r²SCAN predicts that Ag5Zn7 (space group C2/m) has a reflectance (450 nm) of 71 %, a reflectance (550 nm) of 72 %, a reflectance (633 nm) of 72 % and a reflectance (650 nm) of 74 %.
r²SCAN+rVV10 predicts that Cs3HgCl5 (space group No. 62) has a volume of 34.8 Å³ per atom.
r²SCAN+rVV10 predicts that yttrium tritelluride (space group No. 63) has an electrons per atom (filled shells, Y 4d) of 2.0, an electrons per atom (filled shells, Te 5s) of 1.8, a band centre from the Fermi level (filled shells, Te 5s) of -11.16 eV, an electrons per atom (filled shells, Te 5p) of 4.3 and a band centre from the Fermi level (filled shells, Te 5p) of -2.79 eV.
r²SCAN predicts that Ca4RhBi (space group C2/c) has a net magnetic moment of 0.03 μB per atom.
r²SCAN predicts that La3Ga2Si3 (space group No. 63) has a mean Bader basin volume (La) of 24.1 Å³, a mean Bader basin volume (Ga) of 21.3 Å³ and a mean Bader basin volume (Si) of 24.8 Å³.
r²SCAN+rVV10 gives C28H18Eu2N4O16S2 (space group P-1) an elastic constant (C44) of 8.9 GPa, an elastic constant (C55) of 7.8 GPa, an elastic constant (C66) of 24.4 GPa, an elastic constant (C14) of -6.4 GPa, an elastic constant (C15) of 3.6 GPa and an elastic constant (C16) of 1.9 GPa.
r²SCAN gives Y2CoAl4Ge2 (space group I4/mmm) a states at the Fermi level per eV per atom of its element (Y 4d) of 0.44, a states at the Fermi level per eV per atom of its element (Co 3d) of 0.27, a states at the Fermi level per eV per atom of its element (Al 3p) of 0.080, a states at the Fermi level per eV per atom of its element (Ge 4s) of 0.004 and a states at the Fermi level per eV per atom of its element (Ge 4p) of 0.084.
r²SCAN+rVV10 gives TlPdScCl6 (space group No. 149) a calculated least direct gap of 1.40 eV and a calculated band gap with spin-orbit coupling of 1.29 eV.
r²SCAN gives Ti5Si2C3 (space group No. 166) a mean Bader charge (Ti) of 1.59 e, a mean Bader charge (Si) of -1.06 e and a mean Bader charge (C) of -1.94 e.
r²SCAN+rVV10 gives Cs2La10Co2I17 (space group C2/m) a mean electron effective mass of 2.50 electron masses.
r²SCAN+U predicts that Bi2MgMnO6 (space group No. 14) has an elastic constant (C44) of 92.0 GPa, an elastic constant (C55) of 83.2 GPa, an elastic constant (C66) of 77.1 GPa, an elastic constant (C15) of 3.6 GPa, an elastic constant (C25) of 16.5 GPa and an elastic constant (C35) of 13.1 GPa.
r²SCAN gives Mg3TaPt12 (space group No. 123) a mean Bader basin volume (Mg) of 5.0 Å³, a mean Bader basin volume (Ta) of 11.4 Å³ and a mean Bader basin volume (Pt) of 18.2 Å³.
r²SCAN predicts that recoil-free γ-ray resonance absorption by tin-119 in lutetium stannate (space group No. 227) has an isomer shift against CaSnO3 or SnO2 (Sn) of 0.12 mm/s, a quadrupole splitting (Sn) of -0.90 mm/s, a field gradient Vzz (Sn) of 10.8 ×10²¹ V/m² and a field gradient's asymmetry (Sn) of 0.00.
r²SCAN gives Ba2MgAu2 (space group No. 72) a states at the Fermi level per eV per atom of its element (Ba 5d) of 0.72 and a states at the Fermi level per eV per atom of its element (Au 5d) of 0.027.
r²SCAN gives Sc3InS (space group Pnma) a states at the Fermi level per eV per atom of its element (Sc 3d) of 0.86, a states at the Fermi level per eV per atom of its element (In 5s) of 0.009, a states at the Fermi level per eV per atom of its element (In 5p) of 0.16 and a states at the Fermi level per eV per atom of its element (S 3p) of 0.035.
r²SCAN shifted to the HSE06 gap predicts that Rb2AsF5 (space group No. 63) has a refractive index at 589 nm (along a) of 1.58, a refractive index at 589 nm (along b) of 1.51 and a refractive index at 589 nm (along c) of 1.57.